Q: What does PBE+D3(BJ) give for WNbS<sub>4</sub> (P-6m2) (remark: without LO-TO splitting)?
A: The ω<sub>max</sub>(Γ) is 419 cm^-1.

Q: What does RPBE give for FeRhNi2 (P3m1)?
A: The net spin moment is 1.20 Bohr magnetons per atom.

Q: What does PBEsol give for Al<sub>3</sub>La<sub>3</sub>N<sub>2</sub>O<sub>6</sub> (Cm) (+3% [010] uniaxial strain)?
A: The elastic strain energy is 6.452 meV/atom and the uniaxial tensile stress (negative in compression) is 4.672 GPa.

Task: estimate the WC result for NiHfSi<sub>2</sub> (Pmn2<sub>1</sub>) ((001) biaxial strain, ε = +1.5%).
Answer: V/N 14.1 Å3/atom

Q: What does PBEsol give for B<sub>5</sub>AlN<sub>6</sub> (R3)?
A: The theoretical bandgap energy is 4.99 eV.

Task: estimate the MACE-MPA-0+D3(BJ) (machine-learned potential) result for tetragonal germanium oxide.
Answer: relative total energy (Pbcn phase taken as zero) -30.43 meV/atom

Task: estimate the PBE+D3(BJ) result for ordered MoSe<sub>1.5</sub>Te<sub>0.5</sub> (P3m1) ((0001) biaxial strain, ε = -3%) (remark: without LO-TO splitting).
Answer: ω<sub>max</sub>(Γ) 351 cm^-1

Task: estimate the PBE result for ordered Cd<sub>0.5</sub>Zn<sub>0.5</sub>O (P3m1).
Answer: density 5.947 g/cm3, average nearest-neighbor distance ⟨d<sub>NN</sub>⟩ 2.070 Å, cell parameter a 3.448 Å, lattice constant c 11.38 Å and avg. NN distance at the Cd site (4 neighbors) 2.199 Å